With RPA@r²SCAN, we obtain for tetragonal LaN2 (space group I4/mmm) a formation energy from the elements of -0.68 eV per atom. Calculations on InAl3As3Bi (space group P3m1) with DFT-LDA yield a formation energy from the elements of -0.23 eV per atom. Calculations on tetragonal K3O4Cl (space group I4/mmm) with HSE yield a formation energy from the elements of -0.85 eV per atom. With r²SCAN, we obtain for orthorhombic Sr2IrPtCN (space group F222) a formation energy from the elements of -0.59 eV per atom.